| Compound | Symmetry | Case | Method | Remark | Highest stable charge state [e] |
|---|---|---|---|---|---|
| HfO2 | Pca21 | Ti on Hf's site next to a vacancy of Hf | HSE06 | Ti_Hf–v_Hf(+2) can rearrange into a lower defect; the host may rearrange around Ti_Hf–v_Hf(+2); Ti_Hf–v_Hf can rearrange into a lower defect; shallow levels aren't counted | 2 |